Simulation summary

Calculations on one Y atom on a free-standing octahedral (1T) TiS2 monolayer missing one S atom from its upper face (where it lands from below) with r²SCAN+rVV10 (remark: the spin state depends on the k-mesh) yield a Hirshfeld moment of Y of 0.03 μB and a net spin moment of 4.99 μB.